{"formula": "UCo4Sn", "sg": "F-43m, #216", "xc": "r²SCAN", "reflectance at 589 nm [%]": 61.16, "optical constant n at 589 nm": 3.926, "imaginary part of the refractive index at 589 nm": 4.021, "optical constant n at 193 nm": 1.254, "imaginary part of the refractive index at 193 nm": 2.317}
{"formula": "CoSnPb", "sg": "P4/nbm, #125", "case": "(2+2) SL", "xc": "HSE06", "density of states within about 0.4 eV of the Fermi energy [states/eV per atom]": 0.433}